DFT results

| Formula | System | Theory | Remark | Thermodynamic threshold energy at 0 K [eV] |
|---|---|---|---|---|
| the gas-phase dissociative electron attachment e⁻ + HfF3(OH) → HfF2(OH)⁻ + F | - | PBE0-D3(BJ)//ωB97X-D3(BJ) | not checked against measurements | 5.90 |
| gas-phase dissociative electron attachment e⁻ + nHexNH2 → NH2CH2CH2CH2CH2⁻ + C2H5 | parent molecule: hexylamine | PBE0-D3(BJ)//ωB97X-D3(BJ) | not checked against measurements | 3.47 |
| the gas-phase dissociative ionization e⁻ + Bi(NH2)3 → Bi(NH2)2⁺ + NH2 + 2 e⁻ | - | CCSD(T)//ωB97X-D3(BJ) | not checked against measurements | 9.06 |
| dissociative electron capture by La(SH) in the gas phase to form La⁻ and SH | - | ωB97M-V//ωB97X-D3(BJ) | not checked against measurements; spin-contaminated; an atom's spin-orbit lowering may be too small | 3.58 |
| reaction Si(NC4H8)(g) + e⁻ → Si⁺(g) + NC4H8(g) + 2e⁻ | ligand: pyrrolidino | CCSD(T)//ωB97X-D3(BJ) | not checked against measurements | 12.01 |
| gas-phase dissociative ionization e⁻ + MoCp2(OMe) → MoCp(OMe)⁺ + Cp + 2 e⁻ | - | ωB97M-V//ωB97X-D3(BJ) | not checked against measurements | 9.23 |
| gas-phase dissociative ionization e⁻ + BCl2(OEt) → BCl2 + OEt⁺ (rearranged) + 2 e⁻ | - | B2GP-PLYP-D3(BJ)//ωB97X-D3(BJ) | not checked against measurements | 12.09 |
| gas-phase dissociative ionization e⁻ + Rh(MeCp)(cod) → Rh(MeCp)⁺ + cod + 2 e⁻ | cod: 1,5-cyclooctadiene | PBE0-D3(BJ)//ωB97X-D3(BJ) | not checked against measurements | 9.94 |
| gas-phase dissociative electron attachment e⁻ + Si(nBu)F3 → SiF3 + nBu⁻ | - | B2GP-PLYP-D3(BJ)//ωB97X-D3(BJ) | not checked against measurements | 4.26 |
| the gas-phase dissociative ionization e⁻ + LaOF → LaO + F⁺ + 2 e⁻ | - | B2GP-PLYP-D3(BJ)//ωB97X-D3(BJ) | not checked against measurements | 23.40 |
| electron ionization of gaseous InCl2(PH3) with neutral loss of InCl2 to leave PH3⁺ and 2 free electrons | - | B2GP-PLYP-D3(BJ)//ωB97X-D3(BJ) | not checked against measurements | 10.17 |
| dissociative attachment process e + ZrHCl → H + ZrCl⁻ in the gas phase | - | PBE0-D3(BJ)//ωB97X-D3(BJ) | not checked against measurements | 2.01 |